Simulation summary

When La2 Mg1 O6 V1 (space group R-3, rhombohedral) is calculated with PBEsol+DMFT, the largest screened d-shell local moment in the paramagnetic phase is 0.966 μ_B and the largest unscreened (instantaneous) d-shell local moment is 1.519 μ_B. We ran PBEsol+DMFT on C1 Cr1 Ta1 (space group P3m1, trigonal) ((11-20)-plane biaxial strain: -0.75%) and found that its largest screened d-shell local moment in the paramagnetic phase is 0.196 μ_B, its largest unscreened (instantaneous) d-shell local moment is 1.932 μ_B and its quasiparticle mass renormalization is 1.227.